First-principles data

O1 Sc1 Y3 [Pm-3m], Sc_i^{0} defect, periodic cell with 35 atoms by r²SCAN+SOC -> density of electronic states g(E) within roughly 0.4 eV on either side of the Fermi level 1.040 states/eV per atom
ordered Mn3Al0.25Ga0.75 [Im-3m] by DFT-PBEsol -> density of electronic states g(E) within roughly 0.4 eV on either side of the Fermi level 1.361 states/eV per atom, spin polarization near E_F 42.21 %, largest local magnetic moment (spin contribution) 1.461 μB, MAE per atom (> 0 for easy axis) 0.000 meV per atom, E_MCA/V (easy axis positive) 0.000 MJ/m³, orbital magnetic moment of the most magnetic element 0.008 μB
In3 Se4 [P-43m], Al_In defect, with 4.17% aluminum by mBEEF -> density of electronic states g(E) within roughly 0.4 eV on either side of the Fermi level 0.375 states/eV per atom
Te6 Zr5 [P-3m1] by DFT (LDA) -> density of electronic states g(E) within roughly 0.4 eV on either side of the Fermi level 0.631 states/eV per atom
MAX-phase Ti2GaC, Cu_Ga defect, with 12.5% copper by DFT-PBEsol -> density of electronic states g(E) within roughly 0.4 eV on either side of the Fermi level 0.479 states/eV per atom
Ge4P5N3 [R3] by WC -> density of electronic states g(E) within roughly 0.4 eV on either side of the Fermi level 0.220 states/eV per atom
CaIr2SiGe [I4mm] by DFT-PBEsol -> density of electronic states g(E) within roughly 0.4 eV on either side of the Fermi level 0.304 states/eV per atom
Ca2 Cu3 Ga1 [P6_3/mmc], Ca_Ga^{0} defect, periodic cell with 36 atoms by HISS -> density of electronic states g(E) within roughly 0.4 eV on either side of the Fermi level 0.370 states/eV per atom
Se2 Ta1 [P-6m2], I_Se defect (site 1 of 4), 1 out of 24 by r²SCAN+D3(BJ) -> density of electronic states g(E) within roughly 0.4 eV on either side of the Fermi level 0.615 states/eV per atom
Al1 Nb4 W1 [C2/m] by DFT (LDA) -> density of electronic states g(E) within roughly 0.4 eV on either side of the Fermi level 0.971 states/eV per atom
ordered Ba2C2Br0.5Cl0.5 [C2] by TM (remark: doubtful: the average over energy may be far from the value at the Fermi level itself, and can even change the other way) -> density of electronic states g(E) within roughly 0.4 eV on either side of the Fermi level 0.362 states/eV per atom
Al5 Rh1 Ti1 [P4/mmm] by DFT-r2SCAN -> density of electronic states g(E) within roughly 0.4 eV on either side of the Fermi level 0.359 states/eV per atom
Nb2Cu3Al [P63/mmc] by DFT-PBEsol -> density of electronic states g(E) within roughly 0.4 eV on either side of the Fermi level 1.119 states/eV per atom, spin polarization near E_F -9.67 %, shear modulus (VRH average) 66.84 GPa, Hill-averaged Young's modulus 178.1 GPa, second-order elastic constant C11 252.9 GPa, second-order elastic constant C12 134.0 GPa
Au1 Cu1 Sn2 [P3m1] by DFT-PBEsol -> density of electronic states g(E) within roughly 0.4 eV on either side of the Fermi level 0.344 states/eV per atom
Ga1 Mo6 Pt1 [Pm-3], Ga_Mo^{0} defect, periodic cell with 32 atoms by DFT-HSE06 -> density of electronic states g(E) within roughly 0.4 eV on either side of the Fermi level 0.518 states/eV per atom
PtNiAl3 [P3m1] by DFT-PBEsol -> density of electronic states g(E) within roughly 0.4 eV on either side of the Fermi level 0.237 states/eV per atom
Ge3 Si3 Ta2 Ti1 [C2], Hf_Ta defect, with 25% hafnium by DFT-r2SCAN -> density of electronic states g(E) within roughly 0.4 eV on either side of the Fermi level 0.269 states/eV per atom
Ti2AlC MAX phase [P63/mmc], Sn substituting for Al, 5.56% Sn by optB88-vdW -> density of electronic states g(E) within roughly 0.4 eV on either side of the Fermi level 0.420 states/eV per atom
C3 N4 Nb4 Ta3 [P3m1], O_N defect (site 2 of 4), with 25% oxygen by DFT-PBEsol -> density of electronic states g(E) within roughly 0.4 eV on either side of the Fermi level 0.359 states/eV per atom
Pd6NiCu [P4/mmm], Ir substituting for Ni, 1 in 4 by SOGGA11 -> density of electronic states g(E) within roughly 0.4 eV on either side of the Fermi level 1.451 states/eV per atom, spin polarization near E_F -19.24 %, total spin moment per cell 6.137 μB, largest local magnetic moment (spin contribution) 0.903 μB
cubic Laves phase TbAl2 by mBEEF -> density of electronic states g(E) within roughly 0.4 eV on either side of the Fermi level 1.656 states/eV per atom, spin polarization near E_F -73.29 %, largest local magnetic moment (spin contribution) 5.895 μB
NiGe2 [Fm-3m], neutral Ge-on-Ni antisite, 24-atom cell by DFT-r2SCAN -> density of electronic states g(E) within roughly 0.4 eV on either side of the Fermi level 0.358 states/eV per atom
In6 N2 P3 Sb1 [Pm], Ge_P defect (site 3 of 3), 1 out of 6 by DFT (LDA) -> density of electronic states g(E) within roughly 0.4 eV on either side of the Fermi level 0.172 states/eV per atom
Zr4IrPtNi2Ge8 [Cm] by DFT (LDA) -> density of electronic states g(E) within roughly 0.4 eV on either side of the Fermi level 0.412 states/eV per atom
Hf4 Mg1 Se8 [R-3m] by DFT-r2SCAN -> density of electronic states g(E) within roughly 0.4 eV on either side of the Fermi level 0.332 states/eV per atom
CaHg2 [P6/mmm], neutral Ca vacancy, 36-atom cell by DFT-r2SCAN -> density of electronic states g(E) within roughly 0.4 eV on either side of the Fermi level 0.468 states/eV per atom
Au1 O2 Pd1 [P6_3/mmc] by v2-sregTM -> density of electronic states g(E) within roughly 0.4 eV on either side of the Fermi level 0.577 states/eV per atom
Ge6 Ru7 Zr4 [Im-3m] by DFT-r2SCAN -> density of electronic states g(E) within roughly 0.4 eV on either side of the Fermi level 0.503 states/eV per atom
Cr3Si-type Ti3Pt, Y_Pt defect, with 25% yttrium by DFT-r2SCAN (remark: doubtful: the average over energy may be far from the value at the Fermi level itself, and can even change the other way) -> density of electronic states g(E) within roughly 0.4 eV on either side of the Fermi level 1.157 states/eV per atom
FeSi-type PtAl, Si_Pt defect, with 12.5% silicon by HSE03 -> density of electronic states g(E) within roughly 0.4 eV on either side of the Fermi level 0.224 states/eV per atom
Co1 Fe6 Mn3 Ni6 [I4mm] by DFT-PBEsol -> density of electronic states g(E) within roughly 0.4 eV on either side of the Fermi level 1.248 states/eV per atom, spin polarization near E_F 8.41 %, largest local magnetic moment (spin contribution) 2.929 μB
IrRhCuSi [F-43m], Pd substituting for Cu, 1 in 8 by DFT-r2SCAN -> density of electronic states g(E) within roughly 0.4 eV on either side of the Fermi level 0.477 states/eV per atom